First-principles data

At the DFT-r2SCAN level, ZrMoFe4 (F-43m) shows a log moment slope with log volume of 1.12 and a hydrostatic bulk modulus of 162 GPa.
According to r2SCAN+rVV10, Au₄Br₃Cl (Cmm2) has a mean electron mass of 0.79 m_e.
According to DFT-HSE06, TlBaClF₄ (C2/m) has a computed band gap of 4.50 eV.
At the DFT-r2SCAN level, sodium palladium chromium selenide (Na₃PdCr₂Se₆) (C2/m) shows a magnetisation of 0.23 T.
According to r2SCAN+rVV10, cesium potassium aluminum chloride (Cs₂KAlCl₆) (Fm3̄m) has a mean Bader basin volume (Cs) of 38.4 Å³, a mean Bader basin volume (K) of 18.9 Å³, a mean Bader basin volume (Al) of 4.2 Å³ and a mean Bader basin volume (Cl) of 32.1 Å³.
At the DFT-r2SCAN level, intermetallic MgNi₄Rh (F4̄3m) shows a field gradient Vzz (Mg) of 0.00 ×10²¹ V/m², a field gradient Vzz (Ni) of 0.61 ×10²¹ V/m², a field gradient's asymmetry (Ni) of 0.00, a quadrupole coupling size (Ni) of 2.40 MHz, a highest NQR line (Ni) of 1.20 MHz and a field gradient Vzz (Rh) of 0.00 ×10²¹ V/m².
At the DFT-r2SCAN level, titanium nickel osmium antimonide (Ti₂NiOsSb₂) (I4̄2d) shows a computed least direct gap with spin-orbit coupling of 0.67 eV.
At the r2SCAN+rVV10 level, HfHTeCl (R3m) shows a hole mass (in the ab plane) of 0.72 m_e and a hole mass (along c) of 2.1 m_e.
At the DFT-HSE06 level, C₁₈H₁₁BF₂N₂O₂ (P2₁) shows a computed band gap of 2.34 eV.
According to DFT-r2SCAN, LaIr3Ga2 (P6/mmm) has a states at the Fermi level per eV per atom of its element (La 5d) of 0.52, a states at the Fermi level per eV per atom of its element (La 4f) of 0.084, a states at the Fermi level per eV per atom of its element (Ir 5d) of 0.59, a states at the Fermi level per eV per atom of its element (Ga 4s) of 0.033 and a states at the Fermi level per eV per atom of its element (Ga 4p) of 0.31.
According to DFT-r2SCAN, intermetallic W₂NiRh (Pmm2) has a volume of 13.9 Å³/atom.
According to DFT-r2SCAN, yttrium iridium phosphide (Y₂IrP) (Amm2) has a computed band gap with spin-orbit coupling of 0.00 eV.